DFT results

In experiments on SnBi2Te4 (trigonal, R-3m), the density is 7.49 g/cm³ (calculated from lattice parameters). SnBi$_{2}$Te$_{4}$ (I$\bar{4}$m2, #119) was studied in DFT-PBE, where its theoretical density equals 6.882 g/cm³, its average nearest-neighbor distance equals 3.150 angstrom, its lattice parameter along the a axis equals 6.333 angstrom, its c equals 12.60 angstrom and its average nearest-neighbor distance at the 6-coordinate Sn site equals 3.163 angstrom.
CdCu$_{3}$O$_{4}$ (Pm, #6) was studied in DFT-PBEsol, where its theoretical density equals 6.418 g/cm³, its average nearest-neighbor distance equals 1.941 angstrom, its lattice parameter along the a axis equals 5.192 angstrom, its unit-cell parameter b equals 3.318 angstrom, its c equals 5.565 angstrom and its conventional unit cell angle β equals 97.87 degrees.
Measurements on Sb2Se2Te (R-3m) find a = 4.105 Å (tetradymite type). Sb$_{2}$Se$_{2}$Te (R$\bar{3}$m, #166) was studied in r2SCAN+D3(BJ), where its theoretical density equals 6.097 g/cm³, its average nearest-neighbor distance equals 2.873 angstrom, its lattice parameter along the a axis equals 4.114 angstrom, its c equals 29.49 angstrom and its average nearest-neighbor distance at the 3-coordinate Sb site equals 2.806 angstrom.
Ca6BiSbN2 (Fm-3m) was studied in DFT-r2SCAN, where its theoretical density equals 4.319 g/cm³, its average nearest-neighbor distance equals 2.634 angstrom, its lattice parameter along the a axis equals 9.732 angstrom and its average nearest-neighbor distance at the 12-coordinate Sb site equals 3.441 angstrom.
Na2O6IBr (Cm) was studied in DFT-PBEsol, where its theoretical density equals 2.757 g/cm³, its average nearest-neighbor distance equals 1.845 angstrom, its lattice parameter along the a axis equals 6.271 angstrom, its unit-cell parameter b equals 6.059 angstrom, its c equals 11.15 angstrom and its conventional unit cell angle β equals 97.47 degrees.
Measurements on unstrained RuAl (B2, Pm-3m) find a density of 7.95 g/cm³. CsCl-type RuAl (+1.5% biaxial strain parallel to (001)) was studied in DFT-PBEsol, where its theoretical density equals 7.936 g/cm³, its average nearest-neighbor distance equals 2.592 angstrom, its min. Ru–1NN distance equals 2.592 angstrom, its maximum distance from Ru to its first-shell neighbors equals 2.592 angstrom and its perpendicular strain ε$_{⊥}$ along the (001) normal equals -1.340 %.
Within DFT-PBEsol, B2 ScAl (Pm-3m) (-1.5% biaxial strain in the (001) plane) is found to have a theoretical density of 3.215 g/cm³, an average nearest-neighbor distance of 2.891 angstrom, a min. Sc–1NN distance of 2.891 angstrom, a maximum distance from Sc to its first-shell neighbors of 2.891 angstrom and a perpendicular strain ε$_{⊥}$ along the (001) normal of 2.398 %.
HfZrN (Cmmm, #65) was studied in DFT-PBE, where its theoretical density equals 9.909 g/cm³, its average nearest-neighbor distance equals 2.247 angstrom, its lattice parameter along the a axis equals 7.545 angstrom, its unit-cell parameter b equals 7.685 angstrom, its c equals 3.280 angstrom and its average nearest-neighbor distance at the 3-coordinate Zr site equals 2.271 angstrom.
When Ag2BaSnS4 (orthorhombic, I222) is measured, the density is 5.022 g/cm³ (X-ray density). Within DFT-r2SCAN, Ag$_{2}$BaSnS$_{4}$ (C2/m, #12) is found to have a theoretical density of 5.276 g/cm³, an average nearest-neighbor distance of 2.682 angstrom, a lattice parameter along the a axis of 12.42 angstrom, a unit-cell parameter b of 3.974 angstrom, a c of 7.740 angstrom and a conventional unit cell angle β of 98.50 degrees.
Zr$_{2}$VSe$_{3}$Te$_{3}$ (P3m1, #156) was studied in PBE+D3(BJ), where its theoretical density equals 6.418 g/cm³, its average nearest-neighbor distance equals 2.684 angstrom, its lattice parameter along the a axis equals 3.695 angstrom, its c equals 18.67 angstrom and its average nearest-neighbor distance at the 6-coordinate Zr site equals 2.770 angstrom.
When InSbSe3 (α, orthorhombic) is measured, the density is 6.07 g/cm³. InSbSe3 (R3m) was studied in PBE+D3(BJ), where its theoretical density equals 6.117 g/cm³, its average nearest-neighbor distance equals 2.769 angstrom, its lattice parameter along the a axis equals 4.011 angstrom, its c equals 27.68 angstrom and its average nearest-neighbor distance at the 6-coordinate In site equals 2.799 angstrom.
Within DFT-PBEsol, Al4N3P (Amm2) is found to have a theoretical density of 2.974 g/cm³, an average nearest-neighbor distance of 1.964 angstrom, a lattice parameter along the a axis of 3.262 angstrom, a unit-cell parameter b of 6.651 angstrom, a c of 9.312 angstrom and an average first-shell bond length around the Al site of 1.998 angstrom.
Within DFT-PBE, CsCl-type TiRu (uniaxial [110] strain of -2.4%) is found to have a theoretical density of 8.542 g/cm³, an average nearest-neighbor distance of 2.628 angstrom, a min. Ru–1NN distance of 2.628 angstrom, a maximum distance from Ru to its first-shell neighbors of 2.691 angstrom and a ⟨ε$_{⊥}$⟩ of 0.776 %.
L21 Rh$_{2}$MnSi was studied in DFT-PBEsol, where its theoretical density equals 9.281 g/cm³, its average nearest-neighbor distance equals 2.560 angstrom, its lattice parameter along the a axis equals 5.913 angstrom and its average nearest-neighbor distance at the 8-coordinate Rh site equals 2.560 angstrom.
As$_{3}$Al$_{3}$N$_{4}$Sb$_{2}$ (P3m1, #156) was studied in rev-vdW-DF2, where its theoretical density equals 5.142 g/cm³, its average nearest-neighbor distance equals 2.124 angstrom, its lattice parameter along the a axis equals 3.139 angstrom, its c equals 22.91 angstrom and its average first-shell bond length around the As site equals 2.707 angstrom.
In experiments on CuZn (Pm-3m), the density is 8.32 g/cm³ (zhanghengite, calculated from X-ray cell) and a = 2.95 Å (β' (β-brass), CsCl type, 298 K). β-brass (CuZn) (Pm$\bar{3}$m, #221) was studied in DFT-PBE, where its theoretical density equals 8.239 g/cm³, its average nearest-neighbor distance equals 2.565 angstrom, its lattice parameter along the a axis equals 2.962 angstrom and its average nearest-neighbor distance at the 8-coordinate Cu site equals 2.565 angstrom.